With hybrid DFT (HSE06), we obtain for orthorhombic AlCu$_2$Sn$_3$ (Fmm2) (remark: without LO-TO splitting) a highest Γ-point phonon frequency of 171 cm-1.
With DFT-PBEsol, we obtain for LaOBr (P4/nmm) (remark: without LO-TO splitting) a highest Γ-point phonon frequency of 444 cm-1.
Calculations on BaCa2O3 (Immm) (on the lattice of BaSr2O3) with DFT-PBEsol (remark: without LO-TO splitting) yield a highest Γ-point phonon frequency of 326 cm-1.
With DFT (r2SCAN), we obtain for Cu4P (I4/m) (on the lattice of Cu4As) (remark: without LO-TO splitting) a highest Γ-point phonon frequency of 195 cm-1.